According to DFT-r2SCAN, Cu₂Hf₃Zr [Cm] (remark: doubtful: it includes the strain energy of another functional's geometry) has an enthalpy of mixing ΔH_mix from the C2/m end members CuZr₂ and CuHf₂ of 5.357 meV per atom.